Simulation summary

r2SCAN+rVV10 gives Y6BiSb2Se3 [C2/m] an Y 4d partial density of states at the Fermi level per eV per Y atom of 0.62, a Bi 6s partial density of states at the Fermi level per eV per Bi atom of 0.004, a Bi 6p partial density of states at the Fermi level per eV per Bi atom of 0.14, a Sb 5s partial density of states at the Fermi level per eV per Sb atom of 0.004, a Sb 5p partial density of states at the Fermi level per eV per Sb atom of 0.11 and a Se 4p partial density of states at the Fermi level per eV per Se atom of 0.062.

r2SCAN meta-GGA predicts that Mg2Pd8Sb [Immm] has a Pd 4d partial density of states at the Fermi level per eV per Pd atom of 0.23, a Sb 5s partial density of states at the Fermi level per eV per Sb atom of 0.058 and a Sb 5p partial density of states at the Fermi level per eV per Sb atom of 0.50.

r2SCAN meta-GGA gives Ti2MnCoPt2Al2 [P-4m2] a Ti 3d partial density of states at the Fermi level per eV per Ti atom of 0.24, a Mn 3d partial density of states at the Fermi level per eV per Mn atom of 0.10, a Co 3d partial density of states at the Fermi level per eV per Co atom of 0.060, a Pt 5d partial density of states at the Fermi level per eV per Pt atom of 0.12 and an Al 3p partial density of states at the Fermi level per eV per Al atom of 0.070.

r2SCAN+rVV10 gives Ba2YMg2Bi4 [C2/m] a Ba 5d partial density of states at the Fermi level per eV per Ba atom of 0.053, an Y 4d partial density of states at the Fermi level per eV per Y atom of 0.19, a Bi 6s partial density of states at the Fermi level per eV per Bi atom of 0.006 and a Bi 6p partial density of states at the Fermi level per eV per Bi atom of 0.18.

r2SCAN meta-GGA gives Ba2MgGa4Al3 [P-4m2] a Ba 5d partial density of states at the Fermi level per eV per Ba atom of 0.28, a Ga 4s partial density of states at the Fermi level per eV per Ga atom of 0.054, a Ga 4p partial density of states at the Fermi level per eV per Ga atom of 0.41 and an Al 3p partial density of states at the Fermi level per eV per Al atom of 0.17.

r2SCAN+rVV10 predicts that NaCl-type HgPo has a Hg 5d partial density of states at the Fermi level per eV per Hg atom of 0.064 and a Po 6p partial density of states at the Fermi level per eV per Po atom of 0.96.

r2SCAN+rVV10 predicts that orthorhombic As has an As 4s partial density of states at the Fermi level per eV per As atom of 0.001 and an As 4p partial density of states at the Fermi level per eV per As atom of 0.004.

r2SCAN meta-GGA predicts that LiHo4Ge4 [Pnma] has a Ho 5d partial density of states at the Fermi level per eV per Ho atom of 0.61, a Ge 4s partial density of states at the Fermi level per eV per Ge atom of 0.009 and a Ge 4p partial density of states at the Fermi level per eV per Ge atom of 0.16.

r2SCAN+rVV10 predicts that Sn4Bi2P [R-3m] has a Sn 5s partial density of states at the Fermi level per eV per Sn atom of 0.092, a Sn 5p partial density of states at the Fermi level per eV per Sn atom of 0.21, a Bi 6s partial density of states at the Fermi level per eV per Bi atom of 0.016, a Bi 6p partial density of states at the Fermi level per eV per Bi atom of 0.45 and a P 3p partial density of states at the Fermi level per eV per P atom of 0.28.

r2SCAN meta-GGA gives YGa2Al [Cmcm] an Y 4d partial density of states at the Fermi level per eV per Y atom of 0.39, a Ga 4s partial density of states at the Fermi level per eV per Ga atom of 0.031, a Ga 4p partial density of states at the Fermi level per eV per Ga atom of 0.12 and an Al 3p partial density of states at the Fermi level per eV per Al atom of 0.086.

r2SCAN meta-GGA predicts that Zr4InN2 [Cmcm] has a Zr 4d partial density of states at the Fermi level per eV per Zr atom of 0.54, an In 5s partial density of states at the Fermi level per eV per In atom of 0.008, an In 5p partial density of states at the Fermi level per eV per In atom of 0.14 and a N 2p partial density of states at the Fermi level per eV per N atom of 0.052.

r2SCAN meta-GGA predicts that Pd4AgAu2 [P1] has a Pd 4d partial density of states at the Fermi level per eV per Pd atom of 1.07, an Ag 4d partial density of states at the Fermi level per eV per Ag atom of 0.081 and an Au 5d partial density of states at the Fermi level per eV per Au atom of 0.19.